Calculated properties

Crystal, Space group, Case, Theory, Remark, Result
"hydroxylated (-111) surface of monoclinic ZrO2, with 4.5 bridging OH groups per nm²", -, "reaction O-H* + RuCpEt(CO)2 → O-RuEt(CO)2* + CpH (RuCpEt(CO)2 = dicarbonyl(cyclopentadienyl)(ethyl)ruthenium), 1.33 nm² cell", ωB97M-V//r2SCAN+rVV10, r2SCAN+rVV10 missed its lab check on barriers, surface reaction barrier starting from the adsorbed state 1.76 eV; transition-state energy relative to the separated reactants 0.80 eV
atomic N adlayer on Si-terminated CoSi2(111), -, 1.12 nm² cell, rev-vdW-DF2, -, electron work function at a surface coverage of 0.9 nm⁻² 4.97 eV; average Bader charge per adsorbate at a coverage of 0.9 nm⁻² -1.86 e
Nb at the coincidence-site interface joining Mo(001) to TiN(001), -, "substituting on the most compressed Mo site, one solute atom per 0.79 nm², matched at 8:9 surface cells, rotated by 45°, TiN strained by -0.7% and -0.7%", r2SCAN, "not checked against measurements; an idealized interface, with no sites tried inside the TiN", segregation energy ΔE_seg from a bulk Mo substitutional site (negative if bound) 0.28 eV
palladium monosilicide, #62, "single Si self-diffusion hop by the vacancy mechanism, 2.76 Å jump with fractional vector -0.35, -0.5, -0.14", r2SCAN, not checked against measurements, migration energy E_m 0.93 eV
the gas-phase dissociation GaBr2I⁺ → GaBrI⁺ + Br, -, -, ωB97M-V//ωB97X-D3(BJ), not checked against measurements, D(0 K) 1.16 eV
amorphous phase of In-Ga-Zn-O with 1:1:2 cation stoichiometry, -, "O atom (bonded to 2 In and 2 Zn; 3.46 Å from the defect) at interstitial H (charge +1; as a hydroxyl; nearest metals Zn at 2.2 Å, Zn at 2.5 Å, Zn at 2.5 Å, In at 2.7 Å and Zn at 3.1 Å)", r2SCAN, such values missed their lab check; a learned potential made the glass, C_Q(¹⁷O) 2.54 MHz; electric field gradient asymmetry parameter 0.69
amorphous SiO2 bearing 4.1 OH groups per square nanometer, -, "Al atom (bonded to C and 2 Cl, and to O of the surface) of intact adsorbed AlMeCl2, coverage 0.69 per nm²", PBEsol ΔSCF on r2SCAN+rVV10 geometries, "not checked against measurements; one small patch, and a learned potential made the glass; the surface is metastable, as it has a lower form", core-level Al 2p3/2 binding-energy shift (relative to Al bonded to C and 2 Cl in gaseous AlMeCl2) -1.38 eV
two-atom system of uncharged Si and Ti in free space, -, "lowest electronic state found, relative to the separate atoms", scalar-relativistic ωB97M-V, not checked against measurements, potential energy of interaction with the atoms 1.6 Å apart 3.566 eV; potential energy of interaction with the atoms 1.8 Å apart 0.376 eV; potential energy of interaction with the atoms 2 Å apart -0.832 eV